Ti3Pt12Cu in P4/mmm by r2SCAN → electronic DOS in a window of about ±0.4 eV centered on the Fermi energy 0.561 states/eV per atom, Voigt–Reuss–Hill shear modulus 103.3 GPa, E_Hill 272.6 GPa, C11 359.6 GPa, C12 197.9 GPa, C13 200.9 GPa